DFT results

Mg2Pb2Se3Te in Cm / PET-OMAD-S (machine-learned potential) / bulk modulus 46 GPa
hexagonal diamond (C) / PBEsol / bulk modulus 451 GPa; vs expt.: C (diamond, Fd-3m): bulk modulus = 442 GPa (isothermal)
NiCuAl2 in P3m1 / HSE06 / bulk modulus 113 GPa
Ba2AlNbO6 in Fm-3m / PET-OMat-S (machine-learned potential) / bulk modulus 158 GPa
Au2 Rh1 Y1 in #123 / PET-OMAD-S (machine-learned potential) / bulk modulus 147 GPa
rock-salt TiN / r2SCAN / bulk modulus 296 GPa; vs expt.: bulk modulus = 288 GPa (rock salt (B1))
Ac1 K2 Sc1 Se4 in #10 / PBEsol / bulk modulus 37 GPa
Br1 Cl2 Rb1 in #166 / PBEsol / bulk modulus 13 GPa
ordered Sn0.5Ge0.2Si0.3 in #44 / MACE-MPA-0 (machine-learned potential) / bulk modulus 55 GPa
Be1 Cl3 Cs1 in #36 / PET-OMAD-S (machine-learned potential) / bulk modulus 9 GPa
Co1 Ga4 Ge4 Ni3 in #121 / PBEsol / bulk modulus 121 GPa
Cl1 O2 Pb1 Y1 in #107 / PBEsol / bulk modulus 39 GPa
ScRhCuAu in Pmmm / PET-MAD-S 1.6 (machine-learned potential) / bulk modulus 146 GPa
Ge1 Mg1 O4 Zn1 in #74 / PET-OMat-S+D3(BJ) (machine-learned potential) / bulk modulus 157 GPa
Bi1 K1 Li2 in #59 / MACE-MPA-0+D3(BJ) (machine-learned potential) / bulk modulus 19 GPa
Rh1 Sc2 Zn1 in #225 / PBEsol / bulk modulus 115 GPa